First-principles data

At the DFT (r2SCAN) level, Al3AuPt4La2 [P-4m2, #115] shows an interband ε2 (3 eV) of 13 and an interband ε2 (5 eV) of 7.6.

According to DFT (r2SCAN), niobium(IV) oxide [P2/c, #13] has an interband ε2 (0.5 eV) of 25, an interband ε2 (0.75 eV) of 28, an interband ε2 (1 eV) of 20, an interband ε2 (1.25 eV) of 20, an interband ε2 (1.5 eV) of 14 and an interband ε2 (2 eV) of 5.6.

At the DFT (r2SCAN) level, NbTh2B6C3 [P6/mmm, #191] shows an interband ε2 (3 eV) of 10 and an interband ε2 (5 eV) of 8.5.

At the DFT (r2SCAN) level, AlZn2Ag3 [Cmmm, #65] shows an interband ε2 (0.5 eV) of 74, an interband ε2 (0.75 eV) of 17, an interband ε2 (1 eV) of 6.0, an interband ε2 (1.25 eV) of 4.3, an interband ε2 (1.5 eV) of 8.9 and an interband ε2 (2 eV) of 19.

According to DFT (r2SCAN), CaAsO3 [Cmcm, #63] has an interband ε2 (3 eV) of 0.20 and an interband ε2 (5 eV) of 0.88.

At the DFT (r2SCAN) level, Hf2Ti [Pnma] shows an interband ε2 (0.5 eV) of 59, an interband ε2 (0.75 eV) of 52, an interband ε2 (1 eV) of 57, an interband ε2 (1.25 eV) of 43, an interband ε2 (1.5 eV) of 30 and an interband ε2 (2 eV) of 27.

According to DFT (r2SCAN), Ir3Ni3Ti2 [Pmmm, #47] has an interband ε2 (3 eV) of 30 and an interband ε2 (5 eV) of 8.0.

At the DFT (r2SCAN) level, PdFe4Ta [F-43m, #216] shows an interband ε2 (3 eV) of 14 and an interband ε2 (5 eV) of 10.

At the DFT (r2SCAN) level, NiMg [P6_3/mmc, #194] shows an interband ε2 (0.5 eV) of 93, an interband ε2 (0.75 eV) of 42, an interband ε2 (1 eV) of 30, an interband ε2 (1.25 eV) of 27, an interband ε2 (1.5 eV) of 26 and an interband ε2 (2 eV) of 14.

At the DFT (r2SCAN) level, Ga2Pt2Pd [C2/m, #12] shows an interband ε2 (3 eV) of 11 and an interband ε2 (5 eV) of 7.0.

According to DFT (r2SCAN), Ga2PdLa [Cmmm, #65] has an interband ε2 (0.5 eV) of 36, an interband ε2 (0.75 eV) of 35, an interband ε2 (1 eV) of 33, an interband ε2 (1.25 eV) of 24, an interband ε2 (1.5 eV) of 21 and an interband ε2 (2 eV) of 14.

According to r²SCAN+rVV10, Cu2TaS4 [P-42m] has an interband ε2 (0.5 eV) of 8.2, an interband ε2 (0.75 eV) of 4.6, an interband ε2 (1 eV) of 1.7, an interband ε2 (1.25 eV) of 1.2, an interband ε2 (1.5 eV) of 2.0 and an interband ε2 (2 eV) of 1.8.

At the DFT (r2SCAN) level, Al3Rh2La [Cmcm, #63] shows an interband ε2 (3 eV) of 8.7 and an interband ε2 (5 eV) of 7.9.

According to DFT (r2SCAN), Ca3Pd2Cu7 [R-3m] has an interband ε2 (3 eV) of 8.0 and an interband ε2 (5 eV) of 4.7.

According to DFT (r2SCAN), In4AuPt [P4/mmm, #123] has an interband ε2 (0.5 eV) of 39, an interband ε2 (0.75 eV) of 27, an interband ε2 (1 eV) of 21, an interband ε2 (1.25 eV) of 15, an interband ε2 (1.5 eV) of 10 and an interband ε2 (2 eV) of 9.3.

According to DFT (r2SCAN), Pt5Ir [Cmmm, #65] has an interband ε2 (0.5 eV) of 190, an interband ε2 (0.75 eV) of 82, an interband ε2 (1 eV) of 56, an interband ε2 (1.25 eV) of 40, an interband ε2 (1.5 eV) of 32 and an interband ε2 (2 eV) of 23.

According to DFT (r2SCAN), Al2IrCo2FeMn2 [P-4m2, #115] has an interband ε2 (3 eV) of 21 and an interband ε2 (5 eV) of 7.5.

According to r²SCAN+rVV10, Hf2Te3 [R-3, #148] has an interband ε2 (3 eV) of 8.7 and an interband ε2 (5 eV) of 9.3.

According to DFT (r2SCAN), BeCo2Ge [Fm-3m, #225] has an interband ε2 (0.5 eV) of 20, an interband ε2 (0.75 eV) of 23, an interband ε2 (1 eV) of 24, an interband ε2 (1.25 eV) of 22, an interband ε2 (1.5 eV) of 22 and an interband ε2 (2 eV) of 17.

At the DFT (r2SCAN) level, PdCuTe2 [C2/m, #12] shows an interband ε2 (3 eV) of 6.0 and an interband ε2 (5 eV) of 7.6.

At the DFT (r2SCAN) level, Rh5IrZn6 [Cmmm] shows an interband ε2 (3 eV) of 12 and an interband ε2 (5 eV) of 4.4.

According to DFT (r2SCAN), V3Mo8 [C2/m] has an interband ε2 (0.5 eV) of 38, an interband ε2 (0.75 eV) of 34, an interband ε2 (1 eV) of 41, an interband ε2 (1.25 eV) of 38, an interband ε2 (1.5 eV) of 34 and an interband ε2 (2 eV) of 27.

According to DFT (r2SCAN), SrCaGa3 [Cmcm] has an interband ε2 (3 eV) of 9.3 and an interband ε2 (5 eV) of 6.3.

According to r²SCAN+rVV10, TlCuScSe3 [P21/m] has an interband ε2 (3 eV) of 5.6 and an interband ε2 (5 eV) of 9.4.